First-principles data

Task: estimate the transition-state theory on ωB97M-V//r2SCAN+rVV10 (no better than guessing on published processes) result for the initial uptake of (cyclopentadienyl)tris(dimethylamido)hafnium with no inhibitor on Si(100)-(2×1):H with one H per dimer atom versus amorphous SiO2 with 4.1 OH nm⁻² (precursor at 10 Pa) (remark: r2SCAN+rVV10 missed its lab check on sticking probabilities; first steps on ideal surfaces, not a film's selectivity; one patch of a glass that a learned potential made; the slab has a lower form; this approach missed its lab check on selectivity).
Answer: log10 of the uptake rate on H-terminated Si over that on SiO2 (150 °C) -7.1, log10 of the uptake rate on H-terminated Si over that on SiO2 (250 °C) -7.0 and log10 of the uptake rate on H-terminated Si over that on SiO2 (350 °C) -6.8